When Co6Ni4Pd3Cu11 [P2/m] is calculated with r2SCAN meta-GGA, the formation energy per atom is 0.00 eV/atom.